{"formula": "Mg_5 on single-layer MoSe2", "case": "lowest heaped or upright form", "xc": "r2SCAN+rVV10", "minimum intra-cluster Mg-Mg bond length [Å]": 2.94, "minimum distance to surface Se atoms [Å]": 2.79, "ms of the cluster (Hirshfeld, net) [μB]": 0.3, "binding energy of the cluster to the surface, relative to the free cluster in the same frozen geometry (positive if bound) [eV]": 2.02}
{"formula": "a 3-atom Mg cluster on Ir(111)", "case": "lowest flat-lying form", "xc": "r2SCAN+rVV10", "minimum intra-cluster Mg-Mg bond length [Å]": 3.06, "minimum distance to surface Ir atoms [Å]": 2.58, "net Bader charge of the cluster [e]": 3.74, "ms of the cluster (Hirshfeld, net) [μB]": 0.0, "binding energy of the cluster to the surface, relative to the free cluster in the same frozen geometry (positive if bound) [eV]": 8.15}
{"formula": "1T-PtSe2-monolayer-supported Mg4 cluster", "case": "lowest flat-lying form", "xc": "r2SCAN+rVV10", "remark": "the flat form isn't level", "minimum intra-cluster Mg-Mg bond length [Å]": 2.95, "minimum distance to surface Se atoms [Å]": 2.58, "net Bader charge of the cluster [e]": 3.73, "ms of the cluster (Hirshfeld, net) [μB]": 0.6, "binding energy of the cluster to the surface, relative to the free cluster in the same frozen geometry (positive if bound) [eV]": 3.97}
{"formula": "a 6-atom Mg cluster on α-cristobalite SiO2(101) with 4.9 F per nm²", "case": "lowest flat-lying form", "xc": "r2SCAN+rVV10", "remark": "the flat form isn't level", "minimum intra-cluster Mg-Mg bond length [Å]": 3.09, "minimum distance to surface F atoms [Å]": 3.25, "net Bader charge of the cluster [e]": 0.22, "ms of the cluster (Hirshfeld, net) [μB]": 0.0, "binding energy of the cluster to the surface, relative to the free cluster in the same frozen geometry (positive if bound) [eV]": 0.51}